Ta₂NbW₂Mo₄ (space group C2/m) / r2SCAN / unit-cell parameter a 13.66 Å / lattice constant b 3.196 Å / lattice parameter c 7.145 Å / mass per unit volume 13.54 g/cc / mean nearest-neighbour (NN) spacing 2.734 Å / conventional-cell β 108.5 °
GdSiO (space group C2/m) / PBEsol / unit-cell parameter a 6.574 Å / lattice constant b 3.798 Å / lattice parameter c 8.620 Å / mass per unit volume 6.424 g/cc / mean nearest-neighbour (NN) spacing 2.306 Å / conventional-cell β 104.7 °
Hf₉Pd₁₁ (space group I4/m), P = 4 GPa / r2SCAN / unit-cell parameter a 10.18 Å / lattice parameter c 6.728 Å / mass per unit volume 13.23 g/cc / mean nearest-neighbour (NN) spacing 2.731 Å / average distance from the Hf site to the atoms in its nearest-neighbour shell 2.831 Å
HfCuIn (space group P-62m), +1% biaxial strain in the (0001) plane / r2SCAN / unit-cell parameter a 6.873 Å / lattice parameter c 3.985 Å / mass per unit volume 10.90 g/cc / mean nearest-neighbour (NN) spacing 2.694 Å / minimum first-shell coordination distance d_min of Hf 2.869 Å / longest Hf–X distance (X = first-shell neighbor) 3.574 Å
NdBiSbO₄I (space group I4/mmm) / PBEsol / unit-cell parameter a 5.510 Å / lattice parameter c 18.84 Å / mass per unit volume 7.730 g/cc / mean nearest-neighbour (NN) spacing 2.360 Å
HfTe (space group P4/nmm), +1.2% biaxial strain in the (001) plane / r²SCAN+D3(BJ) / unit-cell parameter a 3.747 Å / lattice parameter c 7.088 Å / mass per unit volume 10.21 g/cc / mean nearest-neighbour (NN) spacing 2.942 Å / minimum first-shell coordination distance d_min of Hf 2.942 Å / longest Hf–X distance (X = first-shell neighbor) 3.167 Å
PbGe₃Si₁₄C₂ (space group Pm) / r2SCAN / unit-cell parameter a 6.566 Å / lattice constant b 3.797 Å / lattice parameter c 15.71 Å / mass per unit volume 3.605 g/cc / mean nearest-neighbour (NN) spacing 2.244 Å / conventional-cell β 97.93 °
ordered GaTe₀.₅S₀.₅ (space group P4/mmm) / r2SCAN / unit-cell parameter a 3.944 Å / lattice parameter c 5.590 Å / mass per unit volume 5.711 g/cc / mean nearest-neighbour (NN) spacing 2.789 Å / minimum first-shell coordination distance d_min of S 2.789 Å / longest S–X distance (X = first-shell neighbor) 2.795 Å
PtAuAg₁₀ (space group Cm), +1.6% [010] uniaxial strain / r2SCAN / unit-cell parameter a 5.727 Å / lattice constant b 9.646 Å / lattice parameter c 7.625 Å / mass per unit volume 11.80 g/cc / mean nearest-neighbour (NN) spacing 2.856 Å / minimum first-shell coordination distance d_min of Au 2.864 Å
Al₂OTeCl₂ (space group Pmmn), P = 1 GPa / r²SCAN+rVV10 / unit-cell parameter a 3.236 Å / lattice constant b 5.315 Å / lattice parameter c 13.58 Å / mass per unit volume 3.819 g/cc / mean nearest-neighbour (NN) spacing 2.241 Å / ⟨d⟩ from the Al site to its 2 NNs 2.087 Å
Cr₃N₂ (space group R-3c) / PBEsol / unit-cell parameter a 4.654 Å / lattice parameter c 14.11 Å / mass per unit volume 6.927 g/cc / mean nearest-neighbour (NN) spacing 1.903 Å
UPd₂Ge₂ (space group I4/mmm) / PBEsol / unit-cell parameter a 4.086 Å / lattice parameter c 10.49 Å / mass per unit volume 11.31 g/cc / mean nearest-neighbour (NN) spacing 2.578 Å; vs lab value: a = 4.2, c = 10.23 Å (ThCr2Si2 type)